Within HSE06 hybrid DFT, rhombohedral ZnAlPS (R3m) is found to have a calculated smallest direct band-gap energy Eg,dir of 3.12 eV. Within r2SCAN meta-GGA, monoclinic Sn7Ge16TaO48 (C2) is found to have a density ρ of 5.05 g/cm^3, an energy relative to competing phases of 89 meV per atom, a cohesion energy of 4.98 eV/atom and an electronic DOS g(EF) of 0.04 per eV per atom. The (01-13) face of trigonal Sc2C (discandium carbide) (P-3m1) was studied in r2SCAN meta-GGA, where its specific surface energy equals 1.20 J m-2. Within r²SCAN+rVV10, tetragonal NaBa8Ag7Te8F8 (I-4m2) is found to have a magnetic moment per atom of 0.00 μ_B/atom. orthorhombic LaSnBi (Cmcm) was studied in RPBE (remark: −0.09 eV on another face), where its RPBE adsorption energy of H equals -0.36 eV. a cubic Gd2Mo2O7(111) slab (Fd-3m) was studied in RPBE, where its RPBE adsorption energy of O equals -0.05 eV, its RPBE adsorption energy of N equals 0.54 eV and its nitrogen adsorption energy minus oxygen adsorption energy calculated with the RPBE functional equals 0.59 eV. Within r2SCAN meta-GGA, orthorhombic AgMg2GaTe4 (Pmn2_1) is found to have a magnetic moment per atom of 0.00 μ_B/atom. hexagonal Sn6SiO8 (P6_3mc) was studied in r2SCAN meta-GGA, where its position of the hole polaron level relative to the valence band edge equals 0.77 eV and its stabilisation energy of the self-trapped hole relative to the delocalised hole equals 0.534 eV.